Simulation summary

* TiAlN2 (#141), tin substituting for nitrogen (SnN), ordered phase of the alloy: PBEsol on r²SCAN geometries (remark: not checked against measurements) Sn impurity formation energy, referenced to bulk Sn and N2 13.17 eV
* TiC (No. 225), substitutional Mn impurity at the C site, chemical potentials bounded by the elemental phases or spontaneous vacancy formation, competing compounds not considered: optB86b-vdW on r²SCAN geometries (remark: not checked against measurements) solution energy of Mn under Ti-rich conditions, relative to bulk Mn 4.34 eV, solution energy of Mn under C-rich conditions, relative to bulk Mn 5.20 eV
* Zr (zirconium) (#194), oxygen in an interstitial position (O(i)), O absorbed from O2 gas into its preferred site, coordinated to 6 Zr: r²SCAN+rVV10 on rescaled r²SCAN geometries (remark: the same calculation in r2SCAN missed its lab check on heats of solution) heat of solution without zero-point correction -6.17 eV, dissolution energy with r2SCAN zero-point correction -6.15 eV
* an extra Co atom in amorphous Al2O3, charge -1, Fermi level at mid-gap, mean over cells' lowest sites: PBEsol on r²SCAN geometries (remark: not checked against measurements; a learned potential made the glass; the glass settled further in some cells) E_sol vs. bulk Co 4.75 eV, insertion energy relative to an isolated Co atom -1.07 eV
* NiSi (nickel monosilicide) (#62), yttrium substituting for nickel (YNi), Δμi ≤ 0 and vacancy E_f ≥ 0 as the only bounds on the rich limits, no limits from other compounds: RPBE on r²SCAN geometries (remark: not checked against measurements) solution energy of Y under Ni-rich conditions, relative to bulk Y 3.15 eV, solution energy of Y under Si-rich conditions, relative to bulk Y 2.22 eV
* TiB2 (titanium diboride) (#191), tungsten substituting for titanium (WTi), Δμi ≤ 0 and vacancy E_f ≥ 0 as the only bounds on the rich limits, no limits from other compounds: RPBE on r²SCAN geometries (remark: not checked against measurements; may not be converged with the cell's size) solution energy of W under Ti-rich conditions, relative to bulk W 2.01 eV, solution energy of W under B-rich conditions, relative to bulk W -1.10 eV
* Nb (Im-3m), interstitial H, most stable site, H next to 4 Nb, H taken from H2 gas: r²SCAN+rVV10 on rescaled r²SCAN geometries heat of solution without zero-point correction -0.52 eV, dissolution energy with r2SCAN zero-point correction -0.42 eV
* an extra Y atom in amorphous Si4O5N2, charge 0, mean over cells' lowest sites: r²SCAN+rVV10 on r²SCAN geometries (remark: not checked against measurements; a learned potential made the glass; an electronic state is unsure) E_sol vs. bulk Y -2.21 eV, insertion energy relative to an isolated Y atom -6.54 eV
* WN (tungsten mononitride) (#221), manganese substituting for nitrogen (MnN), Δμi ≤ 0 and vacancy E_f ≥ 0 as the only bounds on the rich limits, no limits from other compounds: optB86b-vdW on r²SCAN geometries (remark: not checked against measurements) solution energy of Mn under W-rich conditions, relative to bulk Mn 0.68 eV, solution energy of Mn under N-rich conditions, relative to bulk Mn 1.77 eV
* low-density a-SiO2, one He atom, lowest-energy solute site in one amorphous cell, centred 3.08 Å from the nearest atom of the solute-free host, minimum solute–host separation r(He–O) = 3.09 Å: rev-vdW-DF2 on r²SCAN+rVV10 geometries (remark: not checked against measurements; the glass is a bond-switching model) solution energy (relative to the free gas, negative if bound) -0.04 eV
* Ta2C (P-3m1), H trapped at a vacancy of Ta, H next to 3 Ta, including the vacancy's formation, H taken from H2 gas, removed Ta referred to the pure element: r²SCAN+rVV10 on rescaled r²SCAN geometries (remark: not checked against measurements) heat of solution without zero-point correction 4.44 eV, dissolution energy with r2SCAN zero-point correction 4.51 eV
* OSG network (SiCOH) of composition Si22C22O33H66 with as many CH3 groups as silicon atoms, one Xe atom, lowest-energy solute site in one amorphous cell, centred 1.34 Å from the nearest atom of the solute-free host, minimum solute–host separation r(Xe–H) = 3.19 Å: PBE0-D3(BJ) on r²SCAN+rVV10 geometries (remark: not checked against measurements; the glass is a bond-switching model) solution energy (relative to the free gas, negative if bound) -0.19 eV
* Al3Sc (scandium trialuminide) (#221), I trapped at a vacancy of Sc, I coordinated by 3 Sc and 9 Al, one Al displaced from its site onto the Sc sublattice, vacancy formation energy included, I from HI with H2 as by-product, removed Sc referenced to elemental Sc: PBEsol on rescaled r²SCAN geometries (remark: not checked against measurements) heat of solution without zero-point correction 4.90 eV, dissolution energy with r2SCAN zero-point correction 4.91 eV
* TiSi2 (Fddd), interstitial Li: RPBE on r²SCAN geometries (remark: not checked against measurements) impurity formation energy of Li with μ_Li = E_bulk(Li) 2.39 eV
* ZrN (zirconium nitride) (#225), manganese substituting for nitrogen (MnN), Δμi ≤ 0 and vacancy E_f ≥ 0 as the only bounds on the rich limits, no limits from other compounds: PBEsol on r²SCAN geometries (remark: not checked against measurements) solution energy of Mn under Zr-rich conditions, relative to bulk Mn 4.03 eV, solution energy of Mn under N-rich conditions, relative to bulk Mn 7.00 eV
* TaSi2 (P6222), Cu on Si's site: PBEsol on r²SCAN geometries (remark: not checked against measurements) Cu impurity formation energy, referenced to bulk Cu and bulk Si 0.92 eV